First-principles data

F-covered amorphous HfO₂ (6.7 F atoms/nm²), ligand transfer F* + AlCl3 → Cl* + AlFCl2, which hands Cl to a top Hf atom (originally bonded to 5 F and 1 O), surface area of 1.19 nm² per cell by r2SCAN+rVV10 (remark: one patch of a glass that a learned potential made; the saddle may be that of another motion; the surface is metastable, as it has a lower form) -> zero-point energy correction to the activation barrier, relative to the adsorbed state -0.01 eV, ZPE(TS) − ZPE(separated reactants) 0.04 eV
chlorine-doped rutile GeO₂ (P42/mnm), 2.08% O-site substitution, 1.5×10²¹ cm⁻³, periodic dopants in the neutral charge state, lattice vectors of the r2SCAN-relaxed undoped host, spin-orbit effects omitted by r²SCAN (remark: the same calculation in HSE06 missed its lab check) -> m_opt,∥c (undoped host, RBA, matched electron concentration) 0.430 m_e, optical effective mass for E ⊥ c (pure host, rigid bands, equal electron count) 0.530 m_e
2H-WSe2 in P63/mmc, Nb on W's site next to O on Se's site, 2H polytype, at the measured lattice, charge -1, Cs symmetry, local vibrational mode: the highest of 5 by r²SCAN -> fraction of the mode's kinetic energy localized on the defect's O atom 0.93, mode KE fraction on one Nb (2.11 Å from defect O) 0.02, higher of the kinetic energy distribution (KED) fractions for the 2 tungsten atoms 2.06 Å from the defect's oxygen 0.02, mode KE fraction on one W at 2.06 Å from defect O (lower of 2 values) 0.02, polar angle θ of the displacement relative to c (defect O) 12 deg
amorphous indium gallium oxide with an atomic In:Ga ratio of 2:1, O atom (bonded to 2 In and 1 Ga; 2.74 Å from the defect) at an O vacancy holding two H (charge 0; as two H on metals; the missing O was bonded to 1 In and 2 Ga; nearest metals Ga at 1.9 Å, Ga at 2.0 Å, In at 2.5 Å, In at 3.1 Å and In at 3.3 Å) by r²SCAN (remark: not checked against measurements; a learned potential made the glass; with the core hole its sign may differ) -> O 1s binding energy shift in the initial-state approximation, relative to the O mean in the pristine film -0.14 eV, ΔEB(O 1s, initial state) with respect to the same site in the defect-free cell -0.08 eV
bare diamond(001)-2×1, neutral Ge atom on C's site, A = 1.01 nm² per surface cell by r2SCAN+rVV10 (remark: this method missed its lab check) -> E_seg, 9th → 4th layer, between dimer rows (negative if favorable) -1.81 eV, ΔE(9→4) under a dimer row, negative when favorable 1.29 eV, segregation energy from the ninth to the sixth atomic layer, negative if favourable -0.08 eV
amorphous indium gallium oxide with an atomic In:Ga ratio of 3:1, O atom (of a hydroxyl; neighbours In at 2.18 Å (which has 6 O), In at 2.20 Å (5 O), In at 2.33 Å (6 O); H at 0.971 Å; 0.97 Å from the defect) at interstitial H (charge +1; as a hydroxyl; nearest metals In at 2.7 Å, In at 2.7 Å, In at 2.8 Å, Ga at 3.1 Å and In at 3.5 Å) by LAK ΔSCF on r2SCAN geometries (remark: a learned potential made the glass; without the cell's charged background, about 0.2 eV higher per unit of positive charge) -> O 1s core-level shift (CLS) from the mean O binding energy in the pristine film 2.18 eV
amorphous phase of InGaZnO₄ (3 K/ps quench), Ga atom (bonded to 4 O; 3.38 Å from the defect) at an O vacancy holding one H (charge +1; as H on metal; the missing O was bonded to 1 In, 1 Ga and 1 Zn; nearest metals Ga at 1.9 Å, Zn at 1.9 Å, In at 2.2 Å, Ga at 3.5 Å and Ga at 3.5 Å) by LAK on r2SCAN geometries (remark: such values missed their lab check; a learned potential made the glass) -> ⁷¹Ga quadrupole coupling constant (C_Q) 18.4 MHz
Ga-doped polar orthorhombic Hf₀.₅Zr₀.₅O₂ (Pca2₁) with Ga on 12.5% of cation sites and charge-compensating vacancies on 3.12% of O sites, (111) thin film, in-plane biaxial strain +2%, one Hf₁₄Zr₁₄Ga₄O₆₂ quasirandom supercell, homogeneous ferroelectric switching with the path passing through the tetragonal polymorph by r2SCAN+rVV10 (remark: not checked against measurements; the polar phase is strongly distorted; the tetragonal structure is distorted; the reversed state isn't stable) -> ΔE‡ to reach the t phase 9.4 meV per formula unit
amorphous HfO2 on amorphous In2O3, In atom (bonded to 4 O at 2.02 to 2.08 Å; 2.1 Å from the defect's centre; 3.7 Å into the amorphous In2O3 from the interface) at an O vacancy with added 2 H (charge +4; 5.2 Å into the amorphous In2O3 from the interface) in a stack by HSE06 (remark: one small model of the interface; includes a wider rearrangement of the stack; an unsure alignment; the passivant doesn't stay bonded at the defect) -> IAO-derived net atomic charge q(In) in the ground state 1.21 e
amorphous indium gallium zinc oxide with an atomic ratio of In:Ga:Zn = 3:2:1, O atom (neighbours Ga at 1.80 Å (which has 5 O), Zn at 2.03 Å (5 O), In at 2.11 Å (6 O)), melt-quench model no. 2, without defects, 1 eV smearing, energy calibration from the experimental ZnO peak position by r2SCAN with a full core hole (remark: not checked against measurements; a learned potential made the glass) -> O K-edge XANES peak height (absolute cross section, peak 1 of 3) 1.28 Mb, σ_peak (O K-edge, 2nd of 3 peaks) 0.57 Mb, O K-edge XANES peak cross-section (peak 3 of 3) 0.64 Mb
cluster of 4 Fe atoms on a single layer of 1T-HfS₂, lowest-energy structure found, unreacted with the surface by PBEsol (remark: the same calculation in r2SCAN+rVV10 missed its lab check; rests on an intact structure that is metastable against reacting with the surface) -> fragmentation energy into adsorbed clusters of 2 and 2 atoms 0.91 eV
H₃PO₄-aided aqueous reaction of water with the SiGe model cluster Si(GeH₃)₃-GeH₃ that breaks the Si–Ge bond, direct mechanism with no adduct intermediate, 3 additional explicit waters, etchant concentration 1 mol/L by LC-ωPBE-D3(BJ)/SMD//B3LYP-D4 (remark: this method missed its lab check; the change with temperature is unreliable; rough, as its top isn't a saddle; ωB97M-V's barriers for Ge and SiGe are far above those from measured etch rates) -> log10 of the pseudo-first-order Eyring rate constant per bond in s⁻¹ at 80 °C and 1 mol/L etchant -11.6, log10 of the pseudo-first-order Eyring rate constant per bond in s⁻¹ at 160 °C and 1 mol/L etchant -8.9
WCl5 adsorbed on Si(110), with one H on each top Si atom, coverage 0.80 per nm², intact by r2SCAN+rVV10 -> substrate deformation energy E_def,sub 0.09 eV, adsorbate contribution to the deformation energy 0.30 eV, interaction energy between the deformed adsorbate and the deformed surface -0.83 eV, non-local van der Waals contribution to the adsorption energy -0.41 eV, ΔZPE_ads 0.02 eV, highest adsorbate harmonic frequency 403 1/cm
reaction CHCCCHO* + O* → CHCCCO* + OH* on the Ir(100) surface by optB88-vdW//rev-vdW-DF2 (remark: the same calculation in rev-vdW-DF2 missed its lab check) -> reaction barrier referenced to the separately adsorbed reactants 1.12 eV
La:ZrO₂ in the antipolar Pbca phase, 12.5 cation% La, with compensating V_O on 3.12% of O sites, polar-phase (111) in-plane lattice, ε∥ = +2%, this phase in its lowest-energy epitaxial orientation, single quasirandom Zr₂₈La₄O₆₂ supercell by r2SCAN+rVV10 (remark: not checked against measurements) -> shortest pseudocubic lattice parameter 5.174 Å, intermediate pseudocubic lattice parameter 5.213 Å, longest pseudocubic lattice constant 5.309 Å
VSi₂ (vanadium disilicide) in P6₂22, fluorine trapped by the silicon vacancy, F coordinated by 2 V and 4 Si, vacancy formation energy included, F from HF releasing H₂, removed Si referenced to elemental Si by PBEsol on rescaled r2SCAN geometries (remark: not checked against measurements) -> solution energy E_sol excluding zero-point energy 3.70 eV, solution energy with zero-point vibrational energy (ZPVE) evaluated at the r2SCAN level 3.64 eV
one adsorbed zirconium atom at a step with a triangular microfacet (B type) on the (0001) surface of ruthenium by RPBE (remark: the same calculation in r2SCAN+rVV10 missed its lab check on metal adatoms) -> step-foot adsorption energy, E_ads = E(slab+atom) − E(slab) − E(atom) -6.975 eV
SiO₂/4H-SiC structure (polar faces) after nitridation, Si atom (bonded to 4 C at 1.85 to 1.93 Å; 1.8 Å from the defect's centre; 1.4 Å into the 4H-SiC from the interface at the C face (000-1) of 4H-SiC) at a C dangling bond (backed by three Si) (charge 0; spin moment 1 μB; 1.0 Å into the 4H-SiC from the interface at the C face (000-1) of 4H-SiC) in a stack by r2SCAN ΔSCF on HSE06 geometries (remark: atoms' shifts narrowly missed their lab check; one small model of the interface; the mean of any spin-split line; the frozen core made Si's shifts 12% too large in test molecules) -> Si 2p core-level shift (CLS) referenced to the average binding energy inside the 4H-SiC with the defect absent 0.19 eV
second intermediate in the aqueous cleavage of the Ge-Ge bond of GeH2(GeH3)-GeH3 (a cluster model of germanium) by OH⁻, no further explicit waters, etchant at 1 mol/L, associative path; at this point: with the bond broken and a new group on the center by ωB97M-V/SMD//B3LYP-D4 -> IAO-derived charge of the germanium center 0.69 e, leaving Ge atom charge (IAO) -0.41 e, Wiberg bond index (WBI) for the new Ge-O bond 0.75
indiffusion of atomic oxygen at the cobalt/silicon-terminated CoSi(100) surface, most weakly bound atom of a 5.1 atoms/nm² O adlayer (4 per cell), the rest remaining adsorbed, from its most stable subsurface site within 2.15 Å of the surface to its most stable site at a depth of 2.15–4.3 Å by RPBE on rescaled rev-vdW-DF2 geometries (remark: not checked against measurements; magnetic, but relaxed without spin; not the effective barrier, as the route passes a lower minimum that would trap the atom) -> saddle-point energy relative to the initial site, ZPE not included 2.09 eV
amorphous SiO₂ (OH/Si = 1/6, modeled as Si₃₆O₇₅H₆), reaction Si-O + HBr → Si-Br + H-O of one molecule with one Si-O bond, one bond selected for low ETS, r = 1.63 Å, CN(attacked Si) = 4 O, CN(leaving O) = 2 Si, θ(Si–O–Si) = 136° by PBE0-D3(BJ) on r2SCAN+rVV10 geometries (remark: the same calculation in r2SCAN+rVV10 missed its lab check on reaction energies; the glass is a bond-switching model) -> ΔE_rxn (vs. free molecule + empty glass, negative = favourable) 0.09 eV
an In vacancy near the interface of Al2O3 on cation-terminated In0.5Ga0.5As(001), 3.3 Å into the In0.5Ga0.5As from interface 2, the lower cation-terminated (001) face of In0.5Ga0.5As against Al2O3, at a site bonded to 4 As by HSE06 (remark: one site in one model; the defect moves or rebonds away from this site) -> net spin polarization N↑ − N↓ in charge state +2 1 μ_B, shortest As–As internuclear distance across the vacancy with defect charge q = +2 2.49 Å, largest atomic Hirshfeld spin population, on As, charge state +2 0.26 μ_B
bixbyite indium oxide in Ia3̄, nitrogen dopant on an oxygen site next to hydrogen at an interstitial site (N_O–Hᵢ), N↑ − N↓ equivalent to 1 μB at q = +3 and 0 μB at q = +2, higher-lying local minimum at q = +2 by HSE06 (remark: it has rearranged away from the named sites; one charge is never the lowest (negative U); a lower electronic state was found; the pair isn't bound at some charges; such barriers missed their lab check, and real ones can be far lower) -> ΔEb for electron capture, q = +3 (classical, from potential energy curves along the configuration coordinate) 0.01 eV, non-radiative electron-capture barrier by Marcus theory, starting from charge state +3 0.00 eV
Si-C bond cleavage of the SiF₃-CF₃ cluster by molecular HF in aqueous solution (pristine or plasma-exposed low-k film model), 3 extra explicit H2O, [etchant] = 1 M, associative pathway by r2SCAN-D4/SMD//B3LYP-D4 (remark: this method missed its lab check) -> Gibbs free energy of the reactant complex relative to the separated reactants at 25 °C 31.4 kJ mol⁻¹, ΔG(separated reactants → intermediate adduct) at 25 °C -54.0 kJ mol⁻¹, ΔG‡_TS2 vs. infinitely separated reactants, Si-O formation, Si-C scission and H transfer, 25 °C 60.0 kJ mol⁻¹, ΔG(separated reactants → product complex) at 25 °C -150.8 kJ mol⁻¹